Computed values

Crystal & Symmetry & System & Theory & Isotropic part of the nitrogen-14 hyperfine tensor [MHz] & Dipolar hyperfine coupling T of ¹⁴N (A∥ = A_iso + 2T) [MHz] & e²Qq/h (¹⁴N) [MHz] & Voronoi atomic spin population ρ [electrons] \\
\hline
wurtzite aluminum nitride & P63mc, no. 186 & iridium substituting for aluminum (Ir_Al), charge -2, spin 1, about C3v symmetry, nucleus: N with 3 Al at 1.84 Å and 1 Ir at 2.03 Å, 2.03 Å from the atom with the most spin & PBEsol on HSE06 geometries & 0.36 & -1.86 & 1.38 & 0.147 \\